DFT results

We ran r²SCAN on MgAl2Se4 in I-42m, tetragonal and found that its calculated band gap is 2.69 eV.
We ran DD-r2SCANH on InGa3Al2As6 in Pmm2, orthorhombic and found that its calculated band gap is 1.48 eV.
When Rb2GeF4Br2 in I4/mmm, tetragonal is calculated with r²SCAN, the calculated band gap is 4.46 eV.
When 15R-ZnS in R3m, rhombohedral (+3.6% uniaxial strain along [11-20], other dimensions held) is calculated with GW (G0W0 from r2SCAN), the calculated band gap is 3.37 eV. As measured, ZnS (phase not stated) has a band gap of 3.8 eV (n-type).
We ran HSE on CaPtGeSi2 in Fmm2 and found that its calculated band gap is 0.00 eV.
We ran HSE on ordered Hg0.2Zn0.8S0.2Se0.8 in I-4m2, tetragonal and found that its calculated band gap is 1.64 eV.
We ran HSE on BeHg3S4 in I-42m (-0.5% biaxial strain in the (001) plane) and found that its calculated band gap is 1.39 eV.
When HP1-SiS2 (+2.4% uniaxial strain along [010]) is calculated with rMGGAC, the calculated band gap is 4.10 eV.
When TaAg2Cu3 in P4mm, tetragonal is calculated with HSEsol+SOC, the calculated band gap is 0.00 eV.
When La2O2Te in I4/mmm, tetragonal is calculated with HSE, the calculated band gap is 2.79 eV.
When NiPd5Ag2 in P2/m, monoclinic (on the lattice of Pd5PtAg2) is calculated with HSE, the calculated band gap is 0.00 eV.
When InGaScAsS3 in Cm, monoclinic is calculated with GW (G0W0 from r2SCAN), the calculated band gap is 1.80 eV.
We ran r²SCAN on HgGeCl6 in R-3, rhombohedral and found that its calculated band gap is 1.44 eV.
When Zr4RuCu in Cmmm (+1% biaxial strain in the (100) plane, other dimensions held) is calculated with HSE, the calculated band gap is 0.00 eV.
When MgSc2Ti in Cmmm, orthorhombic is calculated with HISS+SOC, the calculated band gap is 0.00 eV.
When Al2CO in R-3m is calculated with HSE, the calculated band gap is 1.76 eV.
When Ba4Mg2PtAuSn4 in Imm2, orthorhombic is calculated with HSE12s, the calculated band gap is 0.00 eV.
When HfMo3S6Te2 in P3m1, trigonal is calculated with HSE06+D3(BJ), the calculated band gap is 0.00 eV.
We ran HLE17 on zincblende BeTe (+2.25% shear strain between [110] and [001]) and found that its calculated band gap is 3.11 eV. In the lab, unstrained BeTe (F-43m) shows a band gap of 2.8 eV.
When ordered Mg0.2Zn0.8Se0.8Te0.2 in Imm2, orthorhombic is calculated with PBE0, the calculated band gap is 2.71 eV.
We ran HSE on KTlH2F4 in I422, tetragonal and found that its calculated band gap is 5.94 eV.
We ran HISS on Lu3SeS2 in P-3m1 and found that its calculated band gap is 0.00 eV.
We ran LDA on ScInW2N6 in Pm (-1% biaxial strain in the (100) plane) and found that its calculated band gap is 1.26 eV.
When CaFeCoSi2 in I-4m2 is calculated with r²SCAN, the calculated band gap is 0.00 eV.